DFT-r2SCAN gives EuCu₂Sb₂ (No. 129) a ΔEf of -0.51 eV per atom.
DFT-r2SCAN gives Na2CoP2O7 (P42/mnm) a ΔEf of -2.23 eV per atom.
r2SCAN+rVV10 gives Ba4S3I2 (C2/m) a ΔEf of -2.25 eV per atom.
DFT-r2SCAN gives Mn₅Fe₂Se₈ (No. 111) a ΔEf of -0.72 eV per atom.
r2SCAN+rVV10 predicts that SrPbI4 (Imma) has a ΔEf of -1.32 eV per atom.
DFT-PBE predicts that NaSnN (No. 186) has a ΔEf of -0.06 eV per atom.
DFT-PBE predicts that LiSr₂AlO₄ (No. 36) has a ΔEf of -2.66 eV per atom.
r2SCAN+rVV10 gives Sr₂NbMoO₆ (No. 127) a ΔEf of -2.96 eV per atom.
DFT-r2SCAN predicts that BaSrV2O6 (Fm-3m) has a ΔEf of -2.99 eV per atom.
DFT-PBE predicts that MgV₁₁H₈ (No. 123) has a ΔEf of -0.06 eV per atom.
r2SCANh gives Mg₂CdSb₂ (No. 115) a ΔEf of -0.41 eV per atom.
DFT-r2SCAN predicts that Ca₃Ni₅Ga (No. 24) has a ΔEf of -0.23 eV per atom.
DFT-PBE predicts that TiNbMo (No. 42) has a ΔEf of -0.03 eV per atom.
DFT-PBE gives Li₃Sr₃Fe₄N₆ (No. 1) a ΔEf of -0.50 eV per atom.
DFT-r2SCAN gives MnVO₃(AsO₄) (No. 1) a ΔEf of -1.87 eV per atom.
DFT-r2SCAN gives BaCu₂SiP₃ (No. 40) (non-spin-polarized) a ΔEf of -0.55 eV per atom.
DFT-r2SCAN predicts that PtAuIn₃Al (No. 129) has a ΔEf of -0.53 eV per atom.
r2SCAN+rVV10 gives La2CuInSe3S2 (Cmc21) a ΔEf of -1.60 eV per atom.
DFT-r2SCAN gives rock salt CsH a ΔEf of -0.26 eV per atom. As measured, it has a formation enthalpy of -50 kJ/mol (cubic).
DFT-r2SCAN predicts that Co₂Pd₂Pt (No. 139) has a ΔEf of -0.07 eV per atom.
DFT-PBE predicts that LiGaGe₂Se₆ (No. 9) has a ΔEf of -0.51 eV per atom.
DFT-r2SCAN predicts that YTh₂SiN₅ (No. 68) has a ΔEf of -1.76 eV per atom.
DFT-PBE predicts that CuVO3 (R32) has a ΔEf of -1.73 eV per atom.
r2SCAN+rVV10 gives NaMg4As3 (R-3m) a ΔEf of -0.76 eV per atom.
DFT-PBE gives KMoO₃ (No. 221) a ΔEf of -2.03 eV per atom.
DFT-PBE predicts that Li₂FeNbO₆ (No. 146) has a ΔEf of -1.93 eV per atom.
DFT-r2SCAN gives LiMn₂Ga₂As₄ (No. 5) a ΔEf of -0.39 eV per atom.
LAK predicts that Be₂Si (No. 225) has a ΔEf of 0.30 eV per atom.
DFT-r2SCAN gives LuScNi₂P₂ (No. 31) a ΔEf of -1.24 eV per atom.
DFT-PBE predicts that CrVO₃ (No. 161) has a ΔEf of -2.05 eV per atom.
r2SCAN+rVV10 predicts that AgVSe₂ (No. 8) has a ΔEf of -0.61 eV per atom.
DFT-r2SCAN gives B32 NaIn a ΔEf of -0.25 eV per atom.